DFT results

Compound & Space group & Method & Phonon cut-off frequency ν$_{max}$ [cm⁻¹] & Highest LO phonon frequency at Γ [cm⁻¹] & Mean phonon frequency [cm⁻¹] & Debye temp. (from avg. phonon frequency) [K] & Largest gap in the phonon spectrum [cm⁻¹] & Vibrational zero-point energy [meV atom⁻¹] \\
\hline
Be$_{2}$La$_{2}$O$_{5}$ & C2/c & r2SCAN meta-GGA & 909 & 909 & 407 & 781 & 0 & 75.8 \\